According to DFT-LDA, La₆SbAs₂Te₃ in C2/m, #12 (remark: doubtful: it includes the strain energy of another functional's geometry) has an E_mix (ref. La₂AsTe and La₂SbTe, both P4/mmm) of -1.542 meV/atom.